Computed values

[r2SCAN] AgPd2Zr (P4/mmm, tetragonal): lattice constant a = 3.446 Å, lattice constant c = 5.790 Å
[r2SCAN+D3(BJ)] ScBi2SbTe6 (Pm): lattice constant a = 7.476 Å, lattice constant b = 4.280 Å, lattice constant c = 10.73 Å
[r2SCAN] Al3Zr2 (Fdd2, orthorhombic), Zr-site Ti, 1 in 12: lattice constant a = 9.567 Å, lattice constant b = 13.88 Å, lattice constant c = 5.545 Å, mean distance from the doped site to its 13 nearest neighbours = 3.050 Å, change in volume per atom = -1.085 %
[r2SCAN] Hf2Sb (I4/mmm, tetragonal): lattice constant a = 3.694 Å, lattice constant c = 9.534 Å
[r2SCAN] IrGe4 (P3121, trigonal), Ir-site Ru, 1 in 6: lattice constant a = 6.237 Å, lattice constant c = 7.803 Å, mean distance from the doped site to its 8 nearest neighbours = 2.528 Å, change in volume per atom = -0.017 %
[r2SCAN] Ga2In3P4As (I-4m2, tetragonal), In-site Sn (next to 2 As and 2 P), 1 in 9: lattice constant a = 4.075 Å, lattice constant c = 29.14 Å, mean distance from the doped site to its 4 nearest neighbours = 2.607 Å, change in volume per atom = 1.044 %
[r2SCAN] SnV6Ge (Pm-3, cubic), Sn-site Ga, 1 in 4: lattice constant a = 4.816 Å, mean distance from the doped site to its 12 nearest neighbours = 2.648 Å, change in volume per atom = -1.380 %
[r2SCAN] La6CN2O3 (C2/m, monoclinic), O-site F (site 1 of 2), 16.7% F: lattice constant a = 16.22 Å, lattice constant b = 3.738 Å, lattice constant c = 7.431 Å, mean distance from the doped site to its 6 nearest neighbours = 2.712 Å, change in volume per atom = 0.229 %
[r2SCAN] WV2MnO8 (Cmmm, orthorhombic): lattice constant a = 6.428 Å, lattice constant b = 6.440 Å, lattice constant c = 6.072 Å, density = 6.192 g/cm³, mean distance to the nearest neighbour = 1.920 Å, mean distance from V to its 6 nearest neighbours = 1.950 Å
[r2SCAN] Al4CuRu3 (P4/mmm, tetragonal), Al-site Zn, 25% Zn: lattice constant a = 4.180 Å, lattice constant c = 6.028 Å, mean distance from the doped site to its 14 nearest neighbours = 2.750 Å, change in volume per atom = -0.022 %
[r2SCAN] Al3InSb4 (P-4m2, tetragonal), Sb-site Sn (next to 4 Al), 1 in 16: lattice constant a = 4.416 Å, lattice constant c = 12.65 Å, mean distance from the doped site to its 4 nearest neighbours = 2.674 Å, change in volume per atom = 0.160 %
[r2SCAN] Sc6P2Te3S (P-1, triclinic), P-site Se, 1 in 6: lattice constant a = 3.903 Å, lattice constant b = 8.007 Å, lattice constant c = 8.909 Å, mean distance from the doped site to its 6 nearest neighbours = 2.740 Å, change in volume per atom = 0.513 %
[PBEsol] Ni5Pd4Co7 (Pmm2, orthorhombic), Ni-site Fe (next to 2 Co, 8 Ni and 2 Pd), 20% Fe: lattice constant a = 2.568 Å, lattice constant b = 4.121 Å, lattice constant c = 17.60 Å, mean distance from the doped site to its 12 nearest neighbours = 2.520 Å, change in volume per atom = 0.381 %
[r2SCAN] Sr2Pd4AuGa3 (P-4m2), Zn substituting for Ga (5-fold site), 16.7% Zn: lattice constant a = 4.355 Å, lattice constant c = 10.64 Å, mean distance from the doped site to its 5 nearest neighbours = 2.575 Å, change in volume per atom = -0.293 %
[r2SCAN] Zn5Mg2O7 (Imm2, orthorhombic), Zn-site Al (site 1 of 3), 1 in 10: lattice constant a = 3.226 Å, lattice constant b = 22.53 Å, lattice constant c = 4.546 Å, mean distance from the doped site to its 4 nearest neighbours = 1.796 Å, change in volume per atom = -0.021 %
[PBEsol] AlYLaMg (F-43m, cubic): lattice constant a = 7.465 Å
[r2SCAN] Cd5ZnSeTe5 (Cm): lattice constant a = 16.80 Å, lattice constant b = 4.520 Å, lattice constant c = 10.83 Å
[PBEsol] MnSb4Se7 (C2/m, monoclinic), Se-site I (next to 1 Mn and 3 Sb), 1 in 21 (remark: not the ground state): lattice constant a = 13.21 Å, lattice constant b = 4.030 Å, lattice constant c = 12.05 Å, mean distance from the doped site to its 4 nearest neighbours = 3.092 Å, change in volume per atom = 1.951 %
[r2SCAN] TaIr5Al4 (P4/mmm), Ti substituting for Ta, 1 in 4: lattice constant a = 2.939 Å, lattice constant c = 16.02 Å, mean distance from the doped site to its 12 nearest neighbours = 2.848 Å, change in volume per atom = -0.189 %
[r2SCAN] In4S3Se3 (C2, monoclinic), Se-site As (site 2 of 2), 1 in 9: lattice constant a = 11.76 Å, lattice constant b = 6.792 Å, lattice constant c = 7.159 Å, mean distance from the doped site to its 4 nearest neighbours = 2.721 Å, change in volume per atom = 0.128 %
[r2SCAN+D3(BJ)] AlSCl (P21/m, monoclinic): lattice constant a = 5.377 Å, lattice constant b = 3.642 Å, lattice constant c = 7.396 Å
[HSE06] MgC2 (magnesium dicarbide) (P42/mnm, tetragonal), Mg-site Ti, 1 in 16: lattice constant a = 3.931 Å, lattice constant c = 4.907 Å, mean distance from the doped site to its 2 nearest neighbours = 2.191 Å, change in volume per atom = -0.667 %
[r2SCAN] AlNiPtMg (F-43m, cubic): lattice constant a = 6.036 Å, density = 9.215 g/cm³, mean distance to the nearest neighbour = 2.614 Å, shortest distance between two atoms = 2.614 Å
[r2SCAN] wurtzite cadmium(II) telluride (P63mc, hexagonal): lattice constant a = 4.636 Å, lattice constant c = 7.601 Å; vs measured: a = 4.6, c = 7.5 Å (wurtzite)